Calculated properties

Within rev-vdW-DF2//r2SCAN+rVV10, the reaction O-H* + SiMe(OMe)3 + MeNH2 → O-SiMe(OMe)2* + MeOH + MeNH2 (first ligand exchange) on (101) face of α-cristobalite (SiO₂) bearing 4.9 single silanols (≡Si–OH) per square nanometre (lateral cell size 1.63 nm²) (remark: not checked against measurements) is found to have a binding energy of both co-adsorbed molecules before reaction, negative if bound of -1.79 eV, a reaction energy from separated reactants to separated products of -0.54 eV, an overall reaction energy at the most favourable site found (isolated reactants → isolated products) of -0.78 eV, a reaction energy ΔE_r before product desorption, referenced to the separated reactants of -1.59 eV and an E_des, both gas-phase products of 1.04 eV.